Computed values

crystal, symmetry, case, method, result, experiment
tetragonal SnGeSi4, I-4m2, 1 + 1 superlattice, GGA-PBEsol, E_f 0.09 eV per atom, -
CdCl2, -, sheet, DFT-LDA, E_f -1.22 eV per atom, -
trigonal Al2B2N2AsP, P3m1, 3 + 3 superlattice, MACE-MPA-0 (machine-learned potential), E_f -0.64 eV per atom, -
ZrS2, -, "sheet, two layers, turned 180°, S over a deeper S", DFT-LDA, theoretical energy gap 0.86 eV, -
cadmium iodide, -, "isolated sheet, two layers, parallel, I over a deeper I", GLLB-SC, theoretical energy gap 3.65 eV, -
hexagonal Ti2AlN, P6_3/mmc, -, rSCAN, theoretical energy gap 0.00 eV, "band gap = 0 eV (MAX phase, a metal, no gap)"
TiMo2RuN2, Imm2, -, GGA-PBEsol, E_f -0.60 eV per atom, -
orthorhombic Li2MgAg, Pmma, 2 + 2 superlattice, GGA-PBE, E_f -0.15 eV per atom, -